LaAgO$_2$ [P2/c] was studied in HSE06+BSE, where its refractive index at 589 nm with excitons equals 2.308.
wurtzite germanium carbide was studied in G0W0+BSE, where its refractive index at 589 nm with excitons equals 2.956.
Within G0W0+BSE, YBiO$_3$ [P-3m1] ((2+2) SL) is found to have a refractive index at 589 nm with excitons of 2.472.